Crystal; Space group; System; expt.; Functional; Result
chalcopyrite silver aluminum disulfide; #122; W_Al center, substituted fraction x = 1/10; undoped AgAlS2 (chalcopyrite, I-42d): band gap 3.13 eV; HSE06; "calculated widest gap near the Fermi level 1.468 eV; calculated gap between filled and empty levels 1.180 eV; net spin moment of the cell 1 μB; largest spin moment on one atom 0.584 μB"
pyrite-type GeN2; -; Cl_N center, 12.5% Cl doping; -; HSE06; "calculated widest gap near the Fermi level 2.360 eV; calculated gap between filled and empty levels 2.360 eV"